Computed values

When Bi2O3 (phase not stated) is measured, the band gap is 2.8 eV (n-type). DFT-HSE06 predicts that HP-Bi2O3 (space group No. 159) (+1.6% biaxial (0001) strain at constant perpendicular cell length) has a theoretical band gap of 2.76 eV.

M08-SO gives Hg4CdSeTe4 (space group No. 160) a theoretical band gap of 0.90 eV.